compound	space group	case	theory	remark	result
cubic AgBaH<sub>6</sub>Ir	F-43m	-	r2SCAN	without LO-TO splitting	maximum zone-center phonon frequency (no LO-TO splitting) 2040 cm⁻¹
rhombohedral CaGeIn<sub>4</sub>S<sub>8</sub>	R3m	-	TM	-	density of states within about 0.4 eV of the Fermi energy 0.126 states/eV per atom
cubic F<sub>6</sub>Ga<sub>2</sub>MoNa	Fm-3m	-	HISS	doubtful	directionally averaged hole effective mass (harmonic mean) 7.096 m_e
β-OPb	-	+1% (100) biaxial strain, out-of-plane dimension fixed	rVV10	without LO-TO splitting	maximum zone-center phonon frequency (no LO-TO splitting) 394 cm⁻¹
rhombohedral Br<sub>6</sub>CsSb	R-3	using the CsSbCl<sub>6</sub> cell parameters	HSE06	-	computed E<sub>g</sub> (direct) 2.227 eV
cubic C<sub>3</sub>Sc<sub>4</sub>	I-43d	-	B3LYP	-	computed band gap E<sub>g</sub> 1.6 eV
monoclinic Cl<sub>4</sub>MgTl<sub>2</sub>	C2/m	-	HSE06	-	computed band gap E<sub>g</sub> 4.2 eV
CdI2-type HfSe<sub>2</sub>	-	(0001) biaxial strain, ε = -2.4%	r2SCAN+D3(BJ)	-	strain perpendicular to the (0001) plane 0.983 %